{"formula": "Ba₂CuAu", "sg": "R3m", "xc": "r2SCAN", "volume [Å³/atom]": 38.3}
{"formula": "Zn₃Se₂Te", "sg": "C222", "xc": "PBEsol", "lowest optical phonon at the zone centre (negative if imaginary) [cm⁻¹]": 56.70}
{"formula": "BaLuTe₂", "sg": "R3̄m", "case": "using the BaLaTe₂ cell parameters", "xc": "LDA", "density of states within about 0.2 eV of the Fermi level [states/eV per atom]": 0.490, "mean Fermi velocity [10⁵ m/s]": 5.336}
{"formula": "BaAgO₂", "sg": "P4/mmm", "xc": "r2SCAN+D4", "volume [Å³/atom]": 16.6}
{"formula": "LiTaSe3", "sg": "R3c", "xc": "r2SCAN", "density [g/cm³]": 6.376, "mean distance to the nearest neighbour [Å]": 2.481, "lattice constant a [Å]": 6.596, "lattice constant c [Å]": 17.62, "mean distance from the Se site to its 4 nearest neighbours [Å]": 2.650}
{"formula": "ordered AlSb₀.₇₅As₀.₂₅", "sg": "R3̄m", "case": "P = 6 GPa", "xc": "r2SCAN", "lowest optical phonon at the zone centre (negative if imaginary) [cm⁻¹]": 68.94}
{"formula": "SrMgAgSn₂", "sg": "I4̄m2", "case": "under uniaxial strain of -3% in the [001] direction", "xc": "OFR2", "volume [Å³/atom]": 25.5}
{"formula": "NaSrTeI", "sg": "R3m", "case": "using the NaCaTeI cell parameters", "xc": "HSE06+BSE", "binding energy of the lowest direct exciton [eV]": 0.551, "energy of the lowest bright exciton [eV]": 3.158, "refractive index at 589 nm with excitons": 2.427}
{"formula": "V₄NbC₄", "sg": "I4/m", "xc": "GFN1-xTB (tight binding)", "elastic constant C44 [GPa]": 79.25, "Poisson's ratio (Hill average)": 0.273, "longitudinal speed of sound in a polycrystal [km/s]": 6.872, "transverse speed of sound in a polycrystal [km/s]": 3.841, "elastic Debye temperature [K]": 604.9}
{"formula": "ordered InP₀.₇₅Sb₀.₂₅", "sg": "Amm2", "xc": "PET-MAD-S 1.6 (machine-learned potential)", "volume [Å³/atom]": 27.9}
{"formula": "Ba₂NiCu", "sg": "R3m", "case": "using the Ba₂PtCu cell parameters", "xc": "HSE06", "calculated band gap [eV]": 0.00}
{"formula": "ordered Cs₀.₅K₀.₅SbS₀.₅Se₁.₅", "sg": "P1", "xc": "HSE06", "volume [Å³/atom]": 38.0}